First-principles data

When Na2BrI in P4/mmm is calculated with GW (G0W0@PBEsol), the theoretical band gap is 6.06 eV.
We ran PBEsol on AgHgSI in Pmma, orthorhombic ((001)-plane biaxial strain: +0.8%) (remark: doubtful: it relaxed to a cell whose proportions differ from the given one's by over 8%) and found that its theoretical band gap is 1.21 eV.
We ran evGW0@r²SCAN on Ga4SeS3 in Pm and found that its theoretical band gap is 2.70 eV.
When C6H18B3Cl6N3Pb3 in R3c, rhombohedral is calculated with LAK, the theoretical band gap is 3.55 eV.
We ran HSE06 on Mg4Au3In in P4/mmm, tetragonal and found that its theoretical band gap is 0.00 eV.
When CdPb2ZnO4 in Imm2, orthorhombic is calculated with rev-vdW-DF2, the theoretical band gap is 1.31 eV.
We ran HSE06 on C4H7BrINTe2 in Cc, monoclinic (under 9 GPa pressure) and found that its theoretical band gap is 1.91 eV.
We ran HSE06 on Ba3SrGe2O8 in Amm2, orthorhombic and found that its theoretical band gap is 4.29 eV.